{"formula": "PtNiCu2", "sg": "#99", "xc": "DFT (r2SCAN)", "remark": "doubtful", "net magnetic moment μ [μB/atom]": 0.20}
{"formula": "FeIr2Rh", "sg": "#119", "xc": "BEEF-vdW", "net magnetic moment μ [μB/atom]": 0.80}
{"formula": "CdMn2Br6", "sg": "#162", "case": "sheet, 1 layer", "xc": "hybrid DFT (HSE06)", "net magnetic moment μ [μB/atom]": 1.11}
{"formula": "Ru4Co5", "sg": "#139", "xc": "hybrid DFT (HSE06)", "net magnetic moment μ [μB/atom]": 1.48}
{"formula": "FeMn5Pt4", "sg": "#38", "xc": "DFT (r2SCAN)", "net magnetic moment μ [μB/atom]": 2.40}
{"formula": "KOsF6", "sg": "#148", "case": "(11-20) face, 3.8 Å film", "xc": "vdW-DF-C09", "net magnetic moment μ [μB/atom]": 0.38}
{"formula": "Co2ZnAl3", "sg": "P4/mmm", "case": "(101) surface, 10.9 Å film", "xc": "hybrid DFT (HSE06)", "net magnetic moment μ [μB/atom]": 0.33}
{"formula": "NiPSe3", "sg": "#12", "case": "sheet, 2 layers", "xc": "DFT (r2SCAN)", "remark": "not the ground state", "net magnetic moment μ [μB/atom]": 0.40}
{"formula": "1T-VS2", "xc": "TM", "net magnetic moment μ [μB/atom]": 0.26}
{"formula": "B2 UAs", "xc": "hybrid DFT (HSE06)", "net magnetic moment μ [μB/atom]": 1.44}
{"formula": "Ta2VO6", "sg": "#162", "case": "(11-20) face, 5.2 Å film", "xc": "DFT (r2SCAN)", "net magnetic moment μ [μB/atom]": 0.33}
{"formula": "Ti2Pd2Sn", "sg": "#166", "case": "(10-11) face, 7.4 Å film", "xc": "hybrid DFT (HSE06)", "net magnetic moment μ [μB/atom]": 0.36}
{"formula": "Fe5O8", "sg": "#12", "case": "(1 1 0) face, 4.8 Å film", "xc": "hybrid DFT (HSE06)", "net magnetic moment μ [μB/atom]": 1.69}
{"formula": "YMn2Ge2", "sg": "#139", "case": "(1 0 0) face, 7.8 Å film", "xc": "DFT (PBEsol)", "net magnetic moment μ [μB/atom]": 0.84}
{"formula": "Fe2B", "sg": "#140", "case": "(1 0 0) face, 5.0 Å film", "xc": "DFT (r2SCAN)", "net magnetic moment μ [μB/atom]": 1.66}
{"formula": "Pt4Ni5", "case": "(100) film, about 8 Å thick ({110} on the underlying cubic axes), with Fe for the outermost Ni", "xc": "hybrid DFT (HSE06)", "remark": "doubtful: the cells may be in different spin or electronic states, so their differences needn't come from the stated change", "net magnetic moment μ [μB/atom]": 1.23}
{"formula": "HfV2O6", "sg": "C2/m", "case": "(110) surface, 6.5 Å film", "xc": "hybrid DFT (HSE06)", "net magnetic moment μ [μB/atom]": 0.22}
{"formula": "PdNiCu", "sg": "#107", "case": "(1 1 0) face, 3.7 Å film", "xc": "hybrid DFT (HSE06)", "remark": "doubtful: the cells may be in different spin or electronic states, so their differences needn't come from the stated change", "net magnetic moment μ [μB/atom]": 0.43}
{"formula": "TiNi3Al4", "sg": "I4/mmm", "case": "(100) surface, 7.7 Å film", "xc": "HSEsol", "net magnetic moment μ [μB/atom]": 0.29}
{"formula": "Fe3Pt2Pd", "sg": "#10", "xc": "DFT (PBEsol)", "net magnetic moment μ [μB/atom]": 1.61}
{"formula": "Ni5Ge", "case": "(100) film, about 11 Å thick, with Pt for the outermost Ni", "xc": "DFT (r2SCAN)", "net magnetic moment μ [μB/atom]": 0.32}
{"formula": "BaCuF6", "sg": "#166", "xc": "hybrid DFT (HSE06)", "net magnetic moment μ [μB/atom]": 0.12}
{"formula": "Ba3MnN3", "sg": "#176", "case": "(0001) face, 13.6 Å film", "xc": "r²SCAN+rVV10", "net magnetic moment μ [μB/atom]": 0.17}
{"formula": "alpha-Cu3V2O8", "sg": "#2", "case": "(0 0 1) face, 12.1 Å film", "xc": "DFT (PBEsol)", "net magnetic moment μ [μB/atom]": 0.08}